We ran PET-MAD-S 1.6 (machine-learned potential) on tetragonal Al2TeSe4 [I4/m] (+2% biaxial strain parallel to (001), zero out-of-plane strain) and found that its total energy per atom referenced to zero strain is 2.787 meV/atom and its direction-averaged in-plane stress σip (positive for tension) is 0.776 GPa.
We ran DFT (r2SCAN) on monoclinic PbCdSn2Te4 [C2/m] (remark: without LO-TO splitting) and found that its highest-frequency Γ mode without LO–TO splitting is 115 cm^-1.
When Sn2Si3C3 [Pm] (+1% biaxial strain in the (100) plane) is calculated with rSCAN, the calculated electronic band gap is 0.00 eV.
We ran DFT (LDA) on tetragonal Ru2PtIn [I4/mmm] and found that its density of states within about 0.2 eV of the Fermi energy is 0.957 states/eV per atom and its Fermi-surface average of vF is 3.097 10⁵ m/s.